First-principles data

amorphous InGaZnO4 with a low mass density of 5.24 g cm⁻³, Zn atom (bonded to 4 O at 1.94 to 2.18 Å), defect-free, quenched sample 8 by HSE06 on r²SCAN geometries (remark: such values missed their lab check; a learned potential made the glass) → quadrupole coupling C_Q of ⁶⁷Zn 33.9 MHz